## Ag2ZnSiSe4 (I-4)
DFT-LDA results
formation enthalpy: -0.33 eV atom⁻¹

## TiTaNiAl9 (Fmm2, #42)
PET-OMat-S (machine-learned potential) results
formation enthalpy: -0.26 eV atom⁻¹